Simulation summary

DFT-LDA predicts that I substituting for Se in kesterite Cu2ZnSnSe4 (space group I-4) (1 in 20) (remark: doubtful: it includes the strain energy of another functional's geometry) has a substitution energy of 0.35 eV.

r²SCAN+SOC gives AlCu<sub>5</sub>Pt<sub>4</sub> (space group P-1) a density of states within about 0.4 eV of the Fermi energy of 0.382 states/eV per atom.

GGA-PBEsol gives the (101) surface of SrNi2Ge2 (space group I4/mmm) (3.8 Å film) (remark: doubtful) a vacuum work function of 4.46 eV.

MACE-MPA-0 (machine-learned potential) gives La2Ni3Pd2Au2 (space group Fmm2) a largest normal-mode wavenumber at the simulation cell's Brillouin-zone center of 181.7 cm-1.

GGA-PBEsol predicts that a neutral Al self-interstitial (Al<sub>i</sub>) in Al<sub>2</sub>Zr<sub>9</sub>Sc (space group P4/mmm) (24-atom cell, from the pure elements) has a formation energy of 2.20 eV.

optB88-vdW gives a sheet of Hf2SnS6 (space group P-31m) (3 layers) a harmonic mean of the directional hole effective masses of 0.325 m_e.

r²SCAN+D3(BJ)-ATM predicts that the Sc<sub>2</sub>Se (1 0 0) surface (space group Pnma) (10.8 Å film) has a surface energy γ of 1.11 J/m2.

GGA-PBEsol gives an O substitutional on N (ON) in Rh<sub>2</sub>LaSi<sub>2</sub>N (space group I4/mmm) (1 in 5) a substitution energy of -1.92 eV.

N12 predicts that CsLiFeS2 (space group Cmme) has a maximum atom-resolved spin moment of 3.188 Bohr magnetons.

r²SCAN gives the (010) surface of FeGeOS (space group P212121) (3.6 Å film) (remark: doubtful: it includes the strain energy of another functional's geometry) a surface energy γ of 0.45 J/m2.

HISS+SOC gives CuNiZrSi<sub>2</sub> (space group I-4m2) a density of states within about 0.2 eV of the Fermi energy of 0.188 states/eV per atom.

r²SCAN-L predicts that Pd<sub>3</sub>SrP (space group C2/m) has a density of states within about 0.4 eV of the Fermi energy of 0.422 states/eV per atom.

r²SCAN gives Ta<sub>4</sub>ZrC<sub>5</sub> (space group I4/mmm) a density of states within about 0.4 eV of the Fermi energy of 0.284 states/eV per atom.

PET-MAD-S 1.6 (machine-learned potential) predicts that Rb2Na2Pb4Sb3As (space group Cm) has a Voigt–Reuss–Hill shear modulus of 12.16 GPa, an aggregate Young's modulus Y (VRH) of 30.69 GPa, a largest normal-mode wavenumber at the simulation cell's Brillouin-zone center of 159.9 cm-1, an enthalpy of mixing ΔH<sub>mix</sub> from the P3m1 end members RbNaPb<sub>2</sub>As<sub>2</sub> and RbNaPb<sub>2</sub>Sb<sub>2</sub> of 5.976 meV/atom, a Poisson's ratio (Voigt–Reuss–Hill average) of 0.262 and a polycrystalline longitudinal sound velocity of 2.549 km/s.

GGA-PBEsol gives Cr2Co5Ir (space group I4/mmm) (remark: doubtful) a Poisson's ratio (Voigt–Reuss–Hill average) of 0.198, a polycrystalline longitudinal sound velocity of 6.382 km/s, a polycrystalline shear wave velocity of 3.917 km/s and a Debye temperature from elastic wave velocities of 580.3 K.

r²SCAN+rVV10 predicts that Cu substituting for Si in A15 Mo3Si (space group Pm-3n) (1 in 8) has a density of states within about 0.4 eV of the Fermi energy of 0.447 states/eV per atom.

r²SCAN+rVV10 gives C54 TiSi2 (space group Fddd) a density of states within about 0.4 eV of the Fermi energy of 0.346 states/eV per atom.

HSE gives GaRbF<sub>3</sub> (space group P-1) a calculated VBM–CBM gap of 6.29 eV.

PET-MAD-S 1.6+D3(BJ) (machine-learned potential) predicts that IrPTe (space group Pbca) has an enthalpy of formation of -0.59 eV/atom.

r²SCAN gives a Se substitutional on P (SeP) (next to 2 Al and 2 In) in Al<sub>2</sub>In<sub>4</sub>N<sub>3</sub>P<sub>3</sub> (space group Cm) (1 in 9) a substitution energy of -0.74 eV.

HSE predicts that the (10-10) surface of In4PAs3 (space group R-3m) (3.4 Å film) (remark: doubtful) has a density of states within about 0.2 eV of the Fermi energy of 0.318 states/eV per atom.

MACE-MPA-0 (machine-learned potential) gives Yb<sub>2</sub>La<sub>2</sub>Se<sub>5</sub>S (space group Cm) (remark: doubtful: it relaxed to a cell whose proportions differ from the given one's by over 8%) a B<sub>0</sub> of 46 GPa.

r²SCAN predicts that a neutral Sn monovacancy (VSn) (site 1 of 3) in BiSn<sub>5</sub>Mg<sub>6</sub> (space group C2/m) (24-atom cell) has an avg. 1NN radial relaxation around the defect (+ outward, − inward) of -0.026 Å and a maximum host-atom displacement of 0.235 Å.

OFR2 predicts that a Pt substitutional on Ni (PtNi) in NiCoHfSi<sub>3</sub> (space group R3m) (1 in 4) (remark: doubtful: the average over energy may be far from the value at the Fermi level itself, and can even change the other way) has a density of states within about 0.4 eV of the Fermi energy of 0.361 states/eV per atom.

HSE predicts that a Te substitutional on Sb (TeSb) (site 1 of 2) in Ga<sub>7</sub>As<sub>5</sub>Sb<sub>2</sub> (space group Cm) (1 in 6) has a calculated gap between the highest occupied and lowest unoccupied levels of 0.000 eV.

vdW-DF-cx gives the AuPdLaGe<sub>2</sub> (1 0 0) surface (space group P4/nmm) (8.8 Å film) a vacuum work function of 3.94 eV.

DFT-LDA gives Y<sub>6</sub>Ge<sub>3</sub>Se<sub>2</sub>Te (space group C2/m) a density of states within about 0.4 eV of the Fermi energy of 0.261 states/eV per atom.

HSEsol predicts that Sr2CuO2Br (space group R-3m) has a calculated VBM–CBM gap of 4.05 eV.

HISS predicts that a (100)-oriented film of InZnAu<sub>4</sub>Sr (about 7 Å thick, with Ag for the outermost Au) has a vacuum work function of 3.91 eV.

r²SCAN predicts that a neutral Cd vacancy (next to 3 S and 1 Te) in Mg3Cd3STe5 (space group P3m1) (48-atom cell) (remark: doubtful: the moment doesn't fit the electron count, so bands are partly filled on this k-mesh) has a net spin magnetization integrated over the cell of 1.556 Bohr magnetons and a maximum atom-resolved spin moment of 0.430 Bohr magnetons.

r²SCAN-L predicts that Al<sub>3</sub>CuTi<sub>2</sub> (space group P3m1) has a density of states within about 0.4 eV of the Fermi energy of 0.704 states/eV per atom.

r²SCAN gives a (001) film of MoCoGe (about 14 Å thick (on the ordered crystal's own axes), with Zr for the outermost Mo) (remark: doubtful) a vacuum work function of 3.58 eV.